Simulation summary

MACE-MPA-0 (machine-learned potential) gives BaSrHf2O6 (P4/mmm, No. 123) a volume of 15 Å³/atom. WC predicts that Mg4SnSiO8 (F-43m, No. 216) has a calculated band gap of 3.1 eV. GW (G₀W₀@PBE) gives GeSiS4 (I-4) a calculated band gap of 3.8 eV. DFT-PBEsol predicts that HgMg7Te8 (Pm) has a volume of 34 Å³/atom. DFT-PBEsol predicts that TaIrO4 (P2_1/c, No. 14) has a formation energy of -1.8 eV/atom. MACE-MPA-0 (machine-learned potential) predicts that Ni3Fe (R-3m, No. 166) (-1% [11-20] uniaxial strain) has an energy relative to the unstrained cell of 0.833 meV/atom and a uniaxial stress, positive in tension of -2.450 GPa. DFT-PBE gives a 2D slab of Al2Se2Te a density of states within about 0.2 eV of the Fermi level of 0.211 states/eV per atom. DFT-PBE predicts that Fe7Ga5BSi2 (Pmma, No. 51) has a formation energy of -0.2 eV/atom. SevenNet-l3i5 (machine-learned potential) gives FePb2TaO6 (Fm-3m, No. 225) (remark: not the ground state) a volume of 13 Å³/atom. PET-MAD-S 1.6+D3(BJ) (machine-learned potential) gives ordered Mg0.2Hg0.8S (I-4, No. 82) (-3% [110] uniaxial strain) a volume of 25 Å³/atom. r2SCAN+rVV10 predicts that B2 IrAl has a bulk modulus of 257 GPa. PBE+U gives Na4Ag2Co3O6 (C2/c, No. 15) a lattice constant a of 12.16 Å, a lattice constant b of 12.57 Å, a lattice constant c of 5.870 Å and a β of the conventional cell of 116.5 °.